Computed values

When wurtzite-type GaN with charge-balanced vacancy concentrations of 4.17% on the cation sublattice and 4.17% on the N sublattice (no applied stress, Ga46N46 supercell, polarization reversed uniformly by way of the layered hexagonal phase) is calculated with r²SCAN+rVV10 (remark: this method missed its lab check; real films switch at far lower fields), the E_c (intrinsic, max. path slope, forward) is 39.1 MV/cm and the backward-switching intrinsic E_c, from the steepest gradient of the energy–polarization path is 39.3 MV/cm.
When HfO2 (polar orthorhombic Pca2₁) doped with Pb on 9.38% of the cation sublattice and charge-balanced by vacancies on 4.69% of O sites (zero stress, single Hf29Pb3O61 SQS, homogeneous polarization switching via Pbcm, O ions crossing the cation planes) is calculated with PBEsol (remark: the same calculation in r2SCAN+rVV10 missed its lab check; real films switch at far lower fields), the E_c (intrinsic, max. path slope, forward) is 16.5 MV/cm and the backward-switching intrinsic E_c, from the steepest gradient of the energy–polarization path is 18.3 MV/cm.
When wurtzite Al0.67Sc0.33N with Ca on 8.33% of the cation sites and O on 8.33% of the anion sites (stress-free, one quasi-random Al28Sc16Ca4N44O4 cell, uniform polarization reversal through the layered hexagonal structure) is calculated with PBEsol (remark: the same calculation in r2SCAN+rVV10 missed its lab check; real films switch at far lower fields), the E_c (intrinsic, max. path slope, forward) is 10.0 MV/cm and the backward-switching intrinsic E_c, from the steepest gradient of the energy–polarization path is 9.2 MV/cm.
We ran r²SCAN+rVV10 on wurtzite Al0.75Sc0.25N with 16.7% Ga on the cation sublattice (Al28Sc12Ga8N48 SQS (one configuration), (0001) film strained biaxially by -1%, homogeneous +P to -P or reverse switching through the layered hexagonal structure) (remark: this method missed its lab check; real films switch at far lower fields) and found that its E_c (intrinsic, max. path slope, forward) is 32.8 MV/cm and its backward-switching intrinsic E_c, from the steepest gradient of the energy–polarization path is 32.6 MV/cm.
When polar orthorhombic (Pca21) HfO2 with La on 12.5% of the cation sites and W on 6.25% of the cation sites (zero stress, single Hf26La4W2O64 SQS, homogeneous polarization switching via Pbcm, O ions crossing the cation planes) is calculated with r²SCAN (remark: the same calculation in r2SCAN+rVV10 missed its lab check; real films switch at far lower fields), the E_c (intrinsic, max. path slope, forward) is 18.3 MV/cm and the backward-switching intrinsic E_c, from the steepest gradient of the energy–polarization path is 22.0 MV/cm.
When polar orthorhombic (Pca21) ZrO2 with Y on 12.5% of the cation sites and compensating vacancies on 3.12% of the O sites, with the dopants filling adjacent cation planes in turn, normal to the polar phase's a axis (stress-free, Zr28Y4O62 cell, uniform polarization reversal with the polar and spacer layers swapping roles) is calculated with PBEsol (remark: the same calculation in r2SCAN+rVV10 missed its lab check; the polar phase is strongly distorted; real films switch at far lower fields), the E_c (intrinsic, max. path slope, forward) is 6.6 MV/cm and the backward-switching intrinsic E_c, from the steepest gradient of the energy–polarization path is 4.7 MV/cm.
When wurtzite GaN with 33.3% Zn and 16.7% Ta on the cation sublattice (unstressed, one Ga24Zn16Ta8N48 SQS, uniform polarity inversion across the flat-layer hexagonal state) is calculated with r²SCAN+rVV10 (remark: this method missed its lab check; real films switch at far lower fields), the E_c (intrinsic, max. path slope, forward) is 17.5 MV/cm and the backward-switching intrinsic E_c, from the steepest gradient of the energy–polarization path is 21.2 MV/cm.
When polar orthorhombic (Pca21) HfO2 with Gd on 12.5% of the cation sites and Nb on 12.5% of the cation sites (stress-free, one quasi-random Hf24Gd4Nb4O64 cell, uniform polarization reversal with oxygen crossing the cation planes, through Pbcm) is calculated with r²SCAN+rVV10 (remark: this method missed its lab check; real films switch at far lower fields), the E_c (intrinsic, max. path slope, forward) is 15.5 MV/cm and the backward-switching intrinsic E_c, from the steepest gradient of the energy–polarization path is 15.8 MV/cm.
We ran r²SCAN+rVV10 on Al- and F-doped o-HfO2 (Pca2₁), Al on 12.5% of cation sites and F on 6.25% of anion sites (zero stress, single Hf28Al4O60F4 SQS, homogeneous polarization switching via Pbcm, O ions crossing the cation planes) (remark: this method missed its lab check; a more distorted form of the stress-free polar phase is lower; real films switch at far lower fields) and found that its E_c (intrinsic, max. path slope, forward) is 15.8 MV/cm and its backward-switching intrinsic E_c, from the steepest gradient of the energy–polarization path is 15.8 MV/cm.
When aluminum- and titanium-doped Pca2_1 HfO2 with the two dopants on 6.25% and 3.12% of the cation sites respectively and 1.56% of the O sites vacant for charge compensation (zero stress, single Hf29Al2TiO63 SQS, homogeneous polarization switching via Pbcm, O ions crossing the cation planes) is calculated with r²SCAN+rVV10 (remark: this method missed its lab check; real films switch at far lower fields), the E_c (intrinsic, max. path slope, forward) is 17.7 MV/cm and the backward-switching intrinsic E_c, from the steepest gradient of the energy–polarization path is 15.3 MV/cm.
When ZrO2 (polar orthorhombic Pca2₁) doped with Ca on 3.12% of the cation sublattice and charge-balanced by vacancies on 1.56% of O sites (Zr31CaO63 SQS (one configuration), (001) film strained biaxially by 0%, collective polarization reversal, anions crossing the cation planes, Pbcm-mediated) is calculated with PBEsol (remark: the same calculation in r2SCAN+rVV10 missed its lab check; real films switch at far lower fields), the E_c (intrinsic, max. path slope, forward) is 15.5 MV/cm and the backward-switching intrinsic E_c, from the steepest gradient of the energy–polarization path is 15.4 MV/cm.
We ran LDA on Ge-doped polar orthorhombic (Pca2_1) ZrO2 with Ge on 3.12% of the cation sites and uncompensated vacancies on 3.12% of the O sites (mechanically free, single SQS configuration Zr31GeO62, uniform polarization flip, spacer layers turn polar and polar layers turn into spacers) (remark: the same calculation in r2SCAN+rVV10 missed its lab check; real films switch at far lower fields) and found that its E_c (intrinsic, max. path slope, forward) is 8.7 MV/cm and its backward-switching intrinsic E_c, from the steepest gradient of the energy–polarization path is 8.8 MV/cm.
We ran PBEsol on polar orthorhombic (Pca21) ZrO2 with Gd on 12.5% of the cation sites and Ta on 12.5% of the cation sites (mechanically free, single SQS configuration Zr24Gd4Ta4O64, uniform polarization flip, spacer layers turn polar and polar layers turn into spacers) (remark: the same calculation in r2SCAN+rVV10 missed its lab check; real films switch at far lower fields) and found that its E_c (intrinsic, max. path slope, forward) is 7.1 MV/cm and its backward-switching intrinsic E_c, from the steepest gradient of the energy–polarization path is 10.1 MV/cm.
We ran r²SCAN on polar o-HfO2 with 6.25% of the cations replaced by Si (uniform switching with polar-spacer interchange, (111) film, ε_biax = +1%, one quasirandom Hf30Si2O64 cell) (remark: the same calculation in r2SCAN+rVV10 missed its lab check; real films switch at far lower fields) and found that its E_c (intrinsic, max. path slope, forward) is 4.3 MV/cm and its backward-switching intrinsic E_c, from the steepest gradient of the energy–polarization path is 4.3 MV/cm.
When polar orthorhombic (Pca21) Hf0.5Zr0.5O2 with Gd on 6.25% of the cation sites and Ta on 6.25% of the cation sites (mechanically free, single SQS configuration Hf14Zr14Gd2Ta2O64, uniform polarization flip, spacer layers turn polar and polar layers turn into spacers) is calculated with PBEsol (remark: the same calculation in r2SCAN+rVV10 missed its lab check; another path to the same state is lower; real films switch at far lower fields), the E_c (intrinsic, max. path slope, forward) is 13.5 MV/cm and the backward-switching intrinsic E_c, from the steepest gradient of the energy–polarization path is 14.0 MV/cm.
When wurtzite GaN with 8.33% Mg and 8.33% Zr on the cation sublattice (unstressed, one Ga40Mg4Zr4N48 SQS, uniform polarity inversion across the flat-layer hexagonal state) is calculated with r²SCAN+rVV10 (remark: this method missed its lab check; real films switch at far lower fields), the E_c (intrinsic, max. path slope, forward) is 31.0 MV/cm and the backward-switching intrinsic E_c, from the steepest gradient of the energy–polarization path is 29.6 MV/cm.
When wurtzite Al0.67Sc0.33N in which Ca replaces 12.5% of the cations and 4.17% of the N sites are left vacant for charge compensation (unstressed, one Al26Sc16Ca6N46 SQS, uniform polarity inversion across the flat-layer hexagonal state) is calculated with r²SCAN+rVV10 (remark: this method missed its lab check; real films switch at far lower fields), the E_c (intrinsic, max. path slope, forward) is 8.5 MV/cm and the backward-switching intrinsic E_c, from the steepest gradient of the energy–polarization path is 5.2 MV/cm.
We ran r²SCAN+rVV10 on Sn-doped polar orthorhombic (Pca2_1) ZrO2 with Sn on 6.25% of the cation sites and uncompensated vacancies on 3.12% of the O sites (zero stress, single Zr30Sn2O62 SQS, homogeneous polarization switching via Pbcm, O ions crossing the cation planes) (remark: this method missed its lab check; real films switch at far lower fields) and found that its E_c (intrinsic, max. path slope, forward) is 11.7 MV/cm and its backward-switching intrinsic E_c, from the steepest gradient of the energy–polarization path is 11.7 MV/cm.
When yttrium- and scandium-doped Pca2_1 Hf0.5Zr0.5O2 with the two dopants on 3.12% and 3.12% of the cation sites respectively and 1.56% of the O sites vacant for charge compensation (zero stress, single Hf15Zr15YScO63 SQS, homogeneous polarization switching via Pbcm, O ions crossing the cation planes) is calculated with r²SCAN (remark: the same calculation in r2SCAN+rVV10 missed its lab check; real films switch at far lower fields), the E_c (intrinsic, max. path slope, forward) is 17.6 MV/cm and the backward-switching intrinsic E_c, from the steepest gradient of the energy–polarization path is 17.1 MV/cm.
We ran r²SCAN+rVV10 on HfO2 (polar orthorhombic Pca2₁) doped with In on 18.8% of the cation sublattice and charge-balanced by vacancies on 4.69% of O sites (mechanically free, single SQS configuration Hf26In6O61, uniform polarization flip, spacer layers turn polar and polar layers turn into spacers) (remark: this method missed its lab check; real films switch at far lower fields) and found that its E_c (intrinsic, max. path slope, forward) is 7.2 MV/cm and its backward-switching intrinsic E_c, from the steepest gradient of the energy–polarization path is 4.1 MV/cm.
When ZrO2:Ce in the polar orthorhombic phase at 6.25% cation substitution, the dopants filling adjacent (010) cation planes in turn (Zr30Ce2O64 simulation cell under stress-free conditions, homogeneous 180° switching with the roles of the ferroelectric and spacer layers reversed) is calculated with r²SCAN+rVV10 (remark: this method missed its lab check; real films switch at far lower fields), the E_c (intrinsic, max. path slope, forward) is 9.2 MV/cm and the backward-switching intrinsic E_c, from the steepest gradient of the energy–polarization path is 9.3 MV/cm.
We ran r²SCAN on Ti-doped wurtzite Al0.75Sc0.25N with Ti on 12.5% of cation sites and charge-compensating vacancies on 4.17% of cation sites (unstressed, one Al28Sc12Ti6N48 SQS, uniform polarity inversion across the flat-layer hexagonal state) (remark: the same calculation in r2SCAN+rVV10 missed its lab check; real films switch at far lower fields) and found that its E_c (intrinsic, max. path slope, forward) is 6.5 MV/cm and its backward-switching intrinsic E_c, from the steepest gradient of the energy–polarization path is 8.8 MV/cm.
We ran LDA on wurtzite AlN with 33.3% Sc on the cation sublattice (Al32Sc16N48 SQS (one configuration), (0001) film strained biaxially by 0%, homogeneous +P to -P or reverse switching through the layered hexagonal structure) (remark: the same calculation in r2SCAN+rVV10 missed its lab check; real films switch at far lower fields) and found that its E_c (intrinsic, max. path slope, forward) is 18.7 MV/cm and its backward-switching intrinsic E_c, from the steepest gradient of the energy–polarization path is 18.6 MV/cm.
When wurtzite GaN with 8.33% B on the cation sublattice (Ga44B4N48 SQS (one configuration), (0001) film strained biaxially by +2%, homogeneous +P to -P or reverse switching through the layered hexagonal structure) is calculated with r²SCAN (remark: the same calculation in r2SCAN+rVV10 missed its lab check; real films switch at far lower fields), the E_c (intrinsic, max. path slope, forward) is 35.8 MV/cm and the backward-switching intrinsic E_c, from the steepest gradient of the energy–polarization path is 35.8 MV/cm.